compound  case  theory  result
first activated complex in the rupture of the Ge-Si bond of the SiGe model cluster Ge(OH)3-SiH3 by the combined action of HF and H3O⁺ in aqueous medium  3 further explicit waters, etchant at 1 mol/L, its parts already together, associative path; at this point: Ge-F forms and 2 H transfers  ωB97M-V/SMD//B3LYP-D4  Ge-Si Wiberg bond order (bond to the leaving group) 0.91; intrinsic atomic orbital charge on the central Ge 1.32 e; intrinsic atomic orbital charge on the leaving Si 0.47 e; Ge-F Wiberg bond order (forming bond) 0.20
aqueous-phase intermediate of the oxidation of Ge(SiH3)3-SiH3, a SiGe cluster model, at its Ge-Si bond by the ClO⁻ anion  3 further explicit waters, etchant at 1 mol/L, multistep oxidation; at this point: with the bond whole  ωB97M-V/SMD//B3LYP-D4  Ge-Si Wiberg bond order (bond to the leaving group) 0.93; intrinsic atomic orbital charge on the central Ge -0.31 e; intrinsic atomic orbital charge on the leaving Si 0.56 e
second transition state in the aqueous oxidation of the Ge-Si bond of GeH(SiH3)2-SiH3 (a cluster model of SiGe) by H2O2 with HF  3 further explicit waters, etchant at 1 mol/L, its parts already together, multistep oxidation; at this point: Ge-O forms, Ge-Si breaks, O-O breaks and 2 H transfers  ωB97M-V/SMD//B3LYP-D4  Ge-Si Wiberg bond order (bond to the leaving group) 0.72; intrinsic atomic orbital charge on the central Ge -0.15 e; intrinsic atomic orbital charge on the leaving Si 0.67 e; Ge-O Wiberg bond order (forming bond) 0.14